- wurtz-stannite Li2CdSiS4, conduction electrons: r²SCAN + spin-orbit coupling maximum PF/τ at room temperature 5.6 ×10¹⁰ W/(m K² s), maximum PF/τ at 600 K 20 ×10¹⁰ W/(m K² s), maximum PF/τ at 900 K 35 ×10¹⁰ W/(m K² s)
- orthorhombic TcP3 (Pnma), conduction electrons: HSE06 + spin-orbit coupling (S²σ/τ)_max at room temperature subject to abs(S) ≥ 100 μV/K 9.0 ×10¹⁰ W/(m K² s)
- trigonal ZnSnTeO6 (P321), conduction electrons: HSE06 + spin-orbit coupling maximum PF/τ at room temperature 2.2 ×10¹⁰ W/(m K² s), maximum PF/τ at 600 K 6.0 ×10¹⁰ W/(m K² s), maximum PF/τ at 900 K 11 ×10¹⁰ W/(m K² s)
- ZnSnSb2 (I-42d), holes: r²SCAN + spin-orbit coupling (remark: The undoped crystal's own electrons and holes change the coefficient by 10 μV/K or more up to 10¹⁸ per cm³ at 300 K, up to 10¹⁹ at 600 K and up to 10²⁰ at 900 K, and the second set's often at heavier doping and lower temperature too. Those values, of which some even have their sign reversed, hang on the gap, and on giving electrons and holes the same relaxation time. r2SCAN usually makes a gap too narrow) (S²σ/τ)_max at T = 600 K subject to abs(S) ≥ 100 μV/K 13 ×10¹⁰ W/(m K² s), (S²σ/τ)_max at T = 900 K subject to abs(S) ≥ 100 μV/K 28 ×10¹⁰ W/(m K² s)
- tetragonal Ca3MgSe4 (P4/mmm), conduction electrons: r²SCAN + spin-orbit coupling (S²σ/τ)_max at room temperature subject to abs(S) ≥ 100 μV/K 5.0 ×10¹⁰ W/(m K² s), (S²σ/τ)_max at T = 600 K subject to abs(S) ≥ 100 μV/K 16 ×10¹⁰ W/(m K² s)
- monoclinic AgInSeS (Cc), free holes: HSE06 + spin-orbit coupling (S²σ/τ)_max at room temperature subject to abs(S) ≥ 100 μV/K 8.0 ×10¹⁰ W/(m K² s)
- monoclinic LaAg(CO3)2 (C2/c), free holes: HSE06 + spin-orbit coupling (remark: The holes are so heavy that they may hop rather than move in bands, which the calculation assumes) maximum PF/τ at room temperature 11 ×10¹⁰ W/(m K² s), maximum PF/τ at 600 K 7.9 ×10¹⁰ W/(m K² s), maximum PF/τ at 900 K 5.8 ×10¹⁰ W/(m K² s)
- tetragonal CaAg2SiTe4 (I-42m), conduction electrons: r²SCAN + spin-orbit coupling (S²σ/τ)_max at room temperature subject to abs(S) ≥ 100 μV/K 5.6 ×10¹⁰ W/(m K² s)
- orthorhombic Lu2ZrO5 (Cmcm), free holes: r²SCAN + spin-orbit coupling maximum PF/τ at room temperature 8.6 ×10¹⁰ W/(m K² s), maximum PF/τ at 600 K 12 ×10¹⁰ W/(m K² s), maximum PF/τ at 900 K 12 ×10¹⁰ W/(m K² s)
- monoclinic Cu2GeSe3 (Cc), conduction electrons: HSE06 + spin-orbit coupling (S²σ/τ)_max at room temperature subject to abs(S) ≥ 100 μV/K 0.97 ×10¹⁰ W/(m K² s), (S²σ/τ)_max at T = 600 K subject to abs(S) ≥ 100 μV/K 16 ×10¹⁰ W/(m K² s)
- hexagonal Ga5O7(OH) (P63mc), free holes: HSE06 + spin-orbit coupling maximum PF/τ at room temperature 12 ×10¹⁰ W/(m K² s), maximum PF/τ at 600 K 16 ×10¹⁰ W/(m K² s), maximum PF/τ at 900 K 17 ×10¹⁰ W/(m K² s)
- hexagonal BaZn(CO3)F2 (P63/m), conduction electrons: HSE06 + spin-orbit coupling maximum PF/τ at room temperature 2.9 ×10¹⁰ W/(m K² s), maximum PF/τ at 600 K 9.5 ×10¹⁰ W/(m K² s), maximum PF/τ at 900 K 18 ×10¹⁰ W/(m K² s)
- orthorhombic AgNO2 (Imm2), free holes: r²SCAN + spin-orbit coupling (remark: The undoped crystal's own electrons and holes change the coefficient by 10 μV/K or more up to 10¹⁸ per cm³ at 900 K, and the second set's often at heavier doping and lower temperature too. Those values hang on the gap, and on giving electrons and holes the same relaxation time. r2SCAN usually makes a gap too narrow. HSE06 gives these bands a gap of 2.65 eV) maximum PF/τ at room temperature 17 ×10¹⁰ W/(m K² s), maximum PF/τ at 600 K 49 ×10¹⁰ W/(m K² s), maximum PF/τ at 900 K 74 ×10¹⁰ W/(m K² s)
- tetragonal Ag2MgSiTe4 (I-42m), conduction electrons: HSE06 + spin-orbit coupling (S²σ/τ)_max at room temperature subject to abs(S) ≥ 100 μV/K 4.6 ×10¹⁰ W/(m K² s)
- tetragonal TiSb2 (I4/mcm), free holes: HSE06 + spin-orbit coupling maximum PF/τ at room temperature 1.0 ×10¹⁰ W/(m K² s), maximum PF/τ at 600 K 4.6 ×10¹⁰ W/(m K² s), maximum PF/τ at 900 K 9.5 ×10¹⁰ W/(m K² s)
- orthorhombic BaYAgTeSe2 (Cmcm), conduction electrons: r²SCAN + spin-orbit coupling maximum PF/τ at room temperature 5.0 ×10¹⁰ W/(m K² s), maximum PF/τ at 600 K 13 ×10¹⁰ W/(m K² s), maximum PF/τ at 900 K 23 ×10¹⁰ W/(m K² s)